formula	symmetry	theory	mean distance between the zirconium site and the 10 closest atoms [angstrom]
ZrPt7Si5Ge3	Pm	PBEsol	2.853
W3ZrSi5	Cm	r2SCAN	2.813